Simulation summary

According to PET-OMat-S (machine-learned potential), zinc-blende indium antimonide (F-43m) has a bulk modulus of 38 GPa. In experiments on InSb (F-43m), the bulk modulus is 47 GPa (zincblende).
According to PBEsol, InGaAl2N4 (P-42m) (+1.6% uniaxial strain along [001]) has a lattice constant a of 4.536 Å, a lattice constant c of 4.619 Å, a density of 5.146 g/cm³, a mean distance to the nearest neighbour of 1.947 Å, a shortest distance from Al to its first shell of neighbours of 1.915 Å and a longest distance from Al to its first shell of neighbours of 1.915 Å.
At the PBE level, K<sub>2</sub>Li<sub>3</sub>GaO<sub>4</sub> (P2<sub>1</sub>/c) shows a volume of 12.8 Å³ per atom.
According to PBE, Co<sub>3</sub>Te<sub>4</sub> (Fd-3m) (+3% (001) biaxial strain) has a calculated band gap of 0.00 eV.